Simulation summary

[PBEsol+SOC] Hf₃VCo₄ (space group P4/mmm): total magnetic moment per atom = 0.50 μB/atom
[optPBE-vdW] Co₂PtCu₈ (space group C2/m): total magnetic moment per atom = 0.28 μB/atom
[PBEsol] VFeRhPt (space group Pmmm), at 3 GPa (remark: doubtful): total magnetic moment per atom = 0.42 μB/atom
[PBEsol] LaRuSbO₆ (space group P312): total magnetic moment per atom = 0.22 μB/atom
[LDA+U] BaEuIrZn₆ (space group P3m1): total magnetic moment per atom = 0.79 μB/atom
[PBEsol] Mn₄Ru₃Al (space group Immm), in the Mn₄Fe₃Al lattice: total magnetic moment per atom = 0.68 μB/atom
[LDA] CrRuFe₂P₄ (space group Pm): total magnetic moment per atom = 0.24 μB/atom
[WC] Pt₇Ni (space group Fm-3m), -3% axial strain in the [111] direction: total magnetic moment per atom = 0.22 μB/atom